DFT results

## Al1 Ga3 In1 Sb5 (Cm, monoclinic)
GGA-PBEsol results
remark: doubtful
optical constant k at λ = 589 nm: 1.781

## FeC6N6H8O2 (C2/m), Si substituting for N (next to 2 C), 1 in 12
rVV10 results
total spin moment per cell: 9 μB
largest on-site spin moment: 3.558 μB

## Fe1 Ni3 (P4/nmm, tetragonal), Pd atom occupying a Ni lattice site (site 1 of 3), 4.17% Pd doping
r2SCAN meta-GGA results
average DOS within approximately ±0.4 eV of the Fermi level: 0.989 states/eV per atom
spin polarization near the Fermi level: -73.21 %
total spin moment per cell: 39.37 μB
largest on-site spin moment: 2.913 μB

## K2VBr6 (C2/m), (001) surface, 11.8 Å film
vdW-DF2 results
EA: 5.65 eV

## Ca5 Se6 Sr1 (C2/m, monoclinic)
PET-OMat-S+D3(BJ) (machine-learned potential) results
polycrystalline shear modulus in the Voigt-Reuss-Hill approximation: 33.83 GPa
polycrystalline Young's modulus (Hill): 82.50 GPa
Poisson's ratio (Voigt–Reuss–Hill average): 0.219
speed of sound (longitudinal, polycrystalline): 4.832 km s⁻¹
v$_{t}$ (polycrystal): 2.897 km s⁻¹
Θ$_{D}$ (elastic): 321.5 K

## LaMnAl11 (P-1)
r²SCAN+rVV10 results
average DOS within approximately ±0.4 eV of the Fermi level: 0.443 states/eV per atom

## Hg1 Pb3 Te4 (Pm$\bar{3}$m, cubic)
GGA-PBEsol results
bulk modulus B: 46 GPa

## Sb1 Se3 Si1, neutral Se vacancy defect in a sheet, simulation box of 30 atoms
DFT-LDA results
remark: doubtful
EA: 4.50 eV